First-principles data

According to r2SCAN+rVV10, Zr substituting for Ta in Co₅Ta in Cmmm, No. 65 (1 of 6 replaced) has a DOS within ~0.4 eV of E_F of 0.706 states/eV per atom, a spin polarisation of the electronic states near the Fermi level of -55.77 %, a net spin magnetization integrated over the cell of 38.99 μ_B and a maximum spin magnetic moment on a single atom of 1.765 μ_B.

According to SevenNet-l3i5 (machine-learned potential), BaGaPt in P4/nmm, No. 129 has an E_f of -0.80 eV/atom.

At the MACE-MPA-0 (machine-learned potential) level, OTi₃Zn₂ in P4₁32, No. 213 shows a Hill-averaged shear modulus G_H of 78.58 GPa, an aggregate Young's modulus Y (VRH) of 199.8 GPa, a stiffness matrix element C11 of 233.1 GPa, a stiffness matrix element C12 of 101.8 GPa, a stiffness matrix element C44 of 88.65 GPa and a ν_VRH of 0.271.

According to DFT (r2SCAN), Co₆Rh₂Ru in Immm, No. 71 (remark: doubtful: it includes the strain energy of another functional's geometry) has an E_f of 0.33 eV/atom.

According to r2SCAN+SOC, Zn substituting for Ga (next to 6 Ga, 6 Pd and 1 Pt) in PtPd3Ga4 in R3 (1 in 16) (remark: doubtful: it includes the strain energy of another functional's geometry) has an energy of substitution of 0.35 eV.

According to vdW-DF2, the (010) surface of In3Al2P3Sb2 in Cm (8.4 Å film) has a CBM depth below vacuum of 4.19 eV.

At the DFT (r2SCAN) level, Ru₄Sc₃V in R3̄m, No. 166 shows a DOS within ~0.4 eV of E_F of 0.587 states/eV per atom.

According to DFT (LDA), neutral C in an interstitial position in B₂Co₅Ti₃ in P4/mbm, No. 127 (40-atom host supercell) has a DOS within ~0.4 eV of E_F of 0.642 states/eV per atom.